We ran SevenNet-l3i5 (machine-learned potential) on La3SeO3 (R-3) (remark: without LO-TO splitting) and found that its highest Γ-point phonon frequency is 403 cm^-1.

We ran MACE-MPA-0 (machine-learned potential) on SnCuCs2TeSe3 (Cm) (remark: without LO-TO splitting) and found that its highest Γ-point phonon frequency is 210 cm^-1.